Q: What does r2SCAN+rVV10 give for C24H24Cl6Cu2N4O8 (space group P-1)?
A: The ⟨V_Bader⟩(N) is 13.4 Å³, the ⟨V_Bader⟩(H) is 6.1 Å³, the ⟨V_Bader⟩(Cu) is 9.3 Å³, the ⟨V_Bader⟩(C) is 9.3 Å³, the ⟨V_Bader⟩(O) is 14.8 Å³ and the ⟨V_Bader⟩(Cl) is 30.3 Å³.

Q: What does r²SCAN give for the Mössbauer signal from 99Ru nuclei in AuRu₂Nb₃ (space group P4/mmm)?
A: The isomeric shift of ruthenium referred to Ru metal is 0.08 mm/s, the quadrupole coupling eQV_zz at the Ru site is 0.15 mm/s, the Ru-site Vzz is 1.98 ×10²¹ V/m² and the η of the EFG at Ru is 0.00.